First-principles data

DFT (PBEsol) predicts that the La_Al defect in B3 aluminum phosphide (uncharged) (remark: from a small supercell, whose images affect the defect strongly) has a diagonal element of the isotropic on-site force-constant matrix of La of 9.3 eV/Å².